First-principles data

At the DFT (r2SCAN) level, triclinic iron nickel nitride FeNi7N in P1 (remark: the magnetic order is undecided) shows a magnetic moment of 0.00 μ_B/atom. According to hybrid DFT (HSE06), tetragonal Al8 Fr1 Li3 Sb4 Te8 in I-4m2 has a calculated direct band gap of 1.77 eV and a calculated band gap with SOC of 1.60 eV. At the hybrid DFT (HSE06) level, Li3LaAs2 in Pmn21 shows a calculated direct band gap of 1.59 eV and a calculated band gap with SOC of 1.50 eV. According to r²SCAN+rVV10, orthorhombic Al1 As1 Cs2 Li1 P1 in Cmce has a crystal density of 4.11 g cm⁻³, an energy above the convex hull of competing phases of 14 meV atom⁻¹ and a cohesive energy E_c of 3.04 eV per atom. According to DFT-LDA, monoclinic N1 Sb3 Th1 in P2_1/m has a bulk modulus of 71 GPa. At the DFT (r2SCAN) level, a (103)-oriented tetragonal hafnium cobalt silicide HfCo2Si2 surface in I4/mmm (nonmagnetic calculation) shows a surface energy γ of 2.15 J/m². At the DFT (r2SCAN) level, triclinic copper selenide Cu11Se6 in P-1 shows a shear modulus of 9 GPa and a tensile modulus of 25 GPa. According to r²SCAN+rVV10, trigonal Na2C12(BH4) in P3m1 has an energy barrier for interlayer sliding of 2.19 meV Å⁻² and a sliding energy barrier (higher value if there are two interlayer gaps) of 2.19 meV Å⁻². According to the study of adsorption in HSE06 (starting from r²SCAN's structures), a (0001)-oriented hexagonal Ag2 Mn1 O6 Te1 surface in P6_322 has a CO adsorption energy (HSE06) of -0.73 eV. According to DFT (r2SCAN), tetragonal ruthenium tungsten nitride RuW5N6 in I4/mmm has a bulk modulus of 364 GPa. At the DFT (r2SCAN) level, the (111) surface of TiTc in Pm-3m shows a surface energy γ of 2.88 J/m². At the r²SCAN+rVV10 level, the (0001) surface of NaTaW2N4 in R-3m shows a workfunction of 2.33 eV. According to hybrid DFT (HSE06), BaGeO3 in P212121 has a formation energy from the elements of -2.36 eV per atom. According to DFT (r2SCAN), the (112) surface of IrCu2Zn5 in P4/mmm has a surface energy γ of 1.17 J/m². According to DFT (r2SCAN), hexagonal thorium germanide Th5Ge3 in P6_3/mcm has a magnetic moment of 0.00 μ_B/atom. In experiments on O2 Si1 (amorphous, fused silica), the shear modulus is 32 GPa. In experiments on O2 Si1 (amorphous, vitreous), the Young's modulus is 73 GPa (298 K). According to DFT (r2SCAN), cubic O2 Si1 in I-43m has a shear modulus of 24 GPa and a tensile modulus of 51 GPa. At the r²SCAN+rVV10 level, Na2Pd5AlI2Cl2 in I4/mmm shows an average volume per atom of 22.0 A^3/atom. At the DFT (r2SCAN) level, InSnBr3 in Pnma shows a formation energy from the elements of -0.79 eV per atom. According to r²SCAN+U, triclinic As1 Mg1 Nb7 O32 V7 in P1 has a formation energy from the elements of -2.70 eV per atom. According to hybrid DFT (HSE06), monoclinic Cd1 F23 Mg8 Na7 O1 in Pm has a calculated band gap with SOC of 4.90 eV. According to DFT (r2SCAN), a (110)-oriented cubic Cs4 F9 Gd2 H3 Na2 surface in Pm-3m has a surface energy γ of 0.35 J/m². Experiment gives Co2B (I4/mcm) a density of 8100 kg/m³, or 8.1 g/cm³. At the DFT (r2SCAN) level, tetragonal cobalt boride Co2B in I4/mcm shows a crystal density of 8.29 g cm⁻³, an energy above the convex hull of competing phases of 8 meV atom⁻¹, a cohesive energy E_c of 5.37 eV per atom and a DOS(E_F) of 0.40 per eV per atom. Experimentally, MnAl (L1_0, P4/mmm) has a saturation magnetisation of 0.704 T (298 K). Experimentally, MnAl (τ, P4/mmm) has an ordered moment of 1.94 μB (for Mn). At the DFT (r2SCAN) level, τ-MnAl in P4/mmm shows a maximum local moment m_max of 3.16 μB, a J_s of 0.00 T, a magnitude of the spin polarisation of the Fermi-level density of states of 0.00 % and an energy of the lowest non-ferromagnetic order relative to the ferromagnetic state of -48 meV per magnetic atom. According to HSE06+D3, monoclinic Se1 Si1 in P2_1/c has a calculated band gap of 1.18 eV.